Simulation summary

| formula | space group | functional | Fröhlich effective mass for holes [m_0] | electron Fröhlich mass [m_0] |
|---|---|---|---|---|
| BaSr2O3 | #164 | r²SCAN | 1.9 | 0.59 |
| tetraboron carbide | #8 | r²SCAN | 0.61 | 1.0 |